When MnAu2Al (space group Pmmm) (on the lattice of MnAu2Ga) is calculated with HISS, the electronic density of states near the Fermi level (within about 0.4 eV) is 0.263 states/eV per atom and the largest on-site spin moment is 4.465 Bohr magnetons.
We ran PBEsol on GeN<sub>2</sub>Ti<sub>3</sub> (space group #194) (-2.25% (11-20) biaxial strain) and found that its electronic density of states near the Fermi level (within about 0.4 eV) is 0.447 states/eV per atom, its strain energy E<sub>s</sub> is 16.06 meV per atom and its direction-averaged in-plane stress σ<sub>ip</sub> (positive for tension) is -9.974 GPa.
We ran r²SCAN+rVV10 on NbSe<sub>2</sub>Te<sub>2</sub>W (space group #156) (+1% equibiaxial strain in (0001), other strain components zero) (remark: doubtful: the average over energy may be far from the value at the Fermi level itself, and can even change the other way) and found that its electronic density of states near the Fermi level (within about 0.4 eV) is 0.432 states/eV per atom.
We ran SOGGA on PdV<sub>6</sub>W (space group #69) and found that its electronic density of states near the Fermi level (within about 0.4 eV) is 0.936 states/eV per atom.
We ran HSE06 on Ge<sub>4</sub>HfV<sub>6</sub>Zr (space group #38) (-1.2% (001) biaxial strain) (remark: doubtful: the average over energy may be far from the value at the Fermi level itself, and can even change the other way) and found that its electronic density of states near the Fermi level (within about 0.4 eV) is 0.298 states/eV per atom.
We ran r2SCAN on SrIr2In9 (space group P6/mmm) (-2.4% biaxial strain in the (11-20) plane) and found that its electronic density of states near the Fermi level (within about 0.4 eV) is 0.267 states/eV per atom, its strain energy E<sub>s</sub> is 9.946 meV per atom and its direction-averaged in-plane stress σ<sub>ip</sub> (positive for tension) is -2.653 GPa.
When BiCo<sub>2</sub>O<sub>8</sub>Sb (space group #71) is calculated with PBEsol, the electronic density of states near the Fermi level (within about 0.4 eV) is 0.515 states/eV per atom.
We ran PBEsol on In<sub>2</sub>OY<sub>4</sub> (space group #11) (-2% (001) biaxial strain) and found that its electronic density of states near the Fermi level (within about 0.4 eV) is 0.741 states/eV per atom, its strain energy E<sub>s</sub> is 6.039 meV per atom and its direction-averaged in-plane stress σ<sub>ip</sub> (positive for tension) is -1.821 GPa.
When Ag<sub>2</sub>InSn (space group #11) is calculated with PBEsol, the electronic density of states near the Fermi level (within about 0.4 eV) is 0.359 states/eV per atom.
When GaHf<sub>4</sub>S<sub>8</sub> (space group #216) (at the lattice parameters of Ti<sub>4</sub>GaS<sub>8</sub>) is calculated with optB86b-vdW, the electronic density of states near the Fermi level (within about 0.4 eV) is 0.351 states/eV per atom.
When URh2Si2 (space group I4/mmm) is calculated with HISS, the electronic density of states near the Fermi level (within about 0.4 eV) is 0.291 states/eV per atom and the largest on-site spin moment is 1.984 Bohr magnetons. When it is measured, the ordered moment is 1.95 μB (ThCr2Si2 type, for U).
We ran LAK on Ga<sub>2</sub>GeSn<sub>5</sub>Ti<sub>4</sub> (space group #8) and found that its electronic density of states near the Fermi level (within about 0.4 eV) is 0.395 states/eV per atom.
When BaO<sub>9</sub>Ta<sub>7</sub> (space group #123) is calculated with HSE06, the electronic density of states near the Fermi level (within about 0.4 eV) is 0.138 states/eV per atom.
We ran LDA on niobium(IV) selenide (space group #194) and found that its electronic density of states near the Fermi level (within about 0.4 eV) is 0.621 states/eV per atom.
We ran r²SCAN+rVV10 on TaVTi2Se8 (space group P-1) (on the lattice of TaVSn2Se8) and found that its electronic density of states near the Fermi level (within about 0.4 eV) is 0.353 states/eV per atom, its spin polarization near the Fermi level is 48.74 % and its largest on-site spin moment is 1.879 Bohr magnetons.
When Pt<sub>2</sub>Se<sub>8</sub>SnV (space group #10) is calculated with r²SCAN+rVV10, the electronic density of states near the Fermi level (within about 0.4 eV) is 0.290 states/eV per atom, the spin polarization near the Fermi level is 43.06 %, the Hill-averaged shear modulus G<sub>H</sub> is 22.35 GPa, the polycrystalline Young's modulus (Hill) is 57.18 GPa, the largest on-site spin moment is 1.617 Bohr magnetons and the Poisson's ratio (Hill) is 0.279.
When NiS<sub>4</sub>Ti<sub>2</sub> (space group #12) is calculated with PBEsol, the electronic density of states near the Fermi level (within about 0.4 eV) is 0.445 states/eV per atom, the Hill-averaged shear modulus G<sub>H</sub> is 64.67 GPa, the polycrystalline Young's modulus (Hill) is 160.9 GPa, the Poisson's ratio (Hill) is 0.244, the v<sub>L</sub> (polycrystal) is 6.598 km s⁻¹ and the transverse acoustic velocity v<sub>T</sub> in polycrystalline form is 3.838 km s⁻¹.
We ran PBEsol on S<sub>8</sub>SnTi<sub>2</sub>Zr (space group #12) (under +4.5% shear between [010] and [001]) and found that its electronic density of states near the Fermi level (within about 0.4 eV) is 0.216 states/eV per atom, its strain energy E<sub>s</sub> is 2.388 meV per atom and its τ is 0.802 GPa.
We ran r²SCAN+rVV10 on orthorhombic MoRuTa₆W₄ (space group Imm2) and found that its electronic density of states near the Fermi level (within about 0.4 eV) is 0.532 states/eV per atom.
When NbMoW4CN5 (space group Pm) is calculated with r²SCAN+rVV10, the electronic density of states near the Fermi level (within about 0.4 eV) is 0.420 states/eV per atom.
We ran HSE06 on AlAs<sub>2</sub>Ga<sub>2</sub>N (space group #156) (at the lattice parameters of Ga<sub>2</sub>AlNP<sub>2</sub>) and found that its electronic density of states near the Fermi level (within about 0.4 eV) is 0.046 states/eV per atom.
When TiGe2 (space group Pnma) (on the lattice of WGe2) is calculated with optB86b-vdW (remark: doubtful: a control may not isolate what it is meant to, or may not be quite as described), the electronic density of states near the Fermi level (within about 0.4 eV) is 0.412 states/eV per atom.
When Hf<sub>3</sub>Se<sub>7</sub>TeV (space group #156) is calculated with rev-vdW-DF2, the electronic density of states near the Fermi level (within about 0.4 eV) is 0.319 states/eV per atom, the spin polarization near the Fermi level is 48.63 % and the largest on-site spin moment is 1.269 Bohr magnetons.
When In12C2P3N (space group P1) (-1.2% biaxial strain in the (001) plane) is calculated with HSE06, the electronic density of states near the Fermi level (within about 0.4 eV) is 0.216 states/eV per atom, the strain energy E<sub>s</sub> is 1.547 meV per atom and the direction-averaged in-plane stress σ<sub>ip</sub> (positive for tension) is -1.003 GPa.